* largely disordered ScTa/amorphous Al2O3 gate stack: r2SCAN (remark: a learned potential made the glass) work function of the separated electrode 3.291 eV, work of adhesion W_ad for rigid separation 4.475 J/m2
* Ta3Zn/amorphous HfO2 gate stack: r2SCAN (remark: a learned potential made the glass) work function of the separated electrode 4.051 eV, work of adhesion W_ad for rigid separation 2.346 J/m2
* largely disordered MgNb/amorphous ZrO2 gate stack, interfacial oxygen 7 nm⁻²: r2SCAN (remark: a learned potential made the glass) work function of the separated electrode 3.726 eV
* largely disordered PtZr/amorphous HfO2 gate stack, interfacial oxygen 4.5 nm⁻²: r2SCAN (remark: a learned potential made the glass) work function of the separated electrode 3.921 eV
* crystalline TiZrN2/amorphous ZrO2 gate stack: r2SCAN (remark: a learned potential made the glass) work function of the separated electrode 2.534 eV, work of adhesion W_ad for rigid separation 2.209 J/m2
* crystalline Pt3Nb/amorphous ZrO2 gate stack, interfacial oxygen 7 nm⁻²: r2SCAN (remark: a learned potential made the glass) work function of the separated electrode 5.974 eV, work of adhesion W_ad for rigid separation 3.703 J/m2
* V3Tc on amorphous ZrO2: r2SCAN (remark: a learned potential made the glass) work function of the separated electrode 3.952 eV, work of adhesion W_ad for rigid separation 3.486 J/m2
* largely disordered Sc3Pt/amorphous HfSiO4 gate stack, interfacial oxygen 2 nm⁻²: r2SCAN (remark: a learned potential made the glass) work function of the separated electrode 3.126 eV, work of adhesion W_ad for rigid separation 3.500 J/m2
* largely disordered Ir3Tl/amorphous HfSiO4 gate stack: r2SCAN (remark: a learned potential made the glass) work function of the separated electrode 4.289 eV, work of adhesion W_ad for rigid separation 0.564 J/m2
* largely disordered AlBe on amorphous Al2O3 with 4.5 O/nm² between them: r2SCAN (remark: a learned potential made the glass) work function of the separated electrode 4.386 eV
* crystalline Al3Cr/amorphous HfO2 gate stack: r2SCAN (remark: a learned potential made the glass) work function of the separated electrode 4.206 eV, work of adhesion W_ad for rigid separation 2.292 J/m2
* crystalline Nb3TiC4/amorphous ZrO2 gate stack, interfacial oxygen 7 nm⁻²: r2SCAN (remark: a learned potential made the glass) work function of the separated electrode 5.585 eV